DFT results

crystal	space group	system	functional	net spin magnetisation per cell [μ_B]	largest on-site spin moment [μ_B]
AlNbV2	#225	W_Nb, 1 in 8	SCAN+rVV10	0.960	2.042